Calculated properties

formula  symmetry  theory  total magnetic moment per atom [Bohr magnetons per atom]
CaNiAl9  P63/mmc  r²SCAN  0.00
CeIrSi3  I4mm  r²SCAN  0.00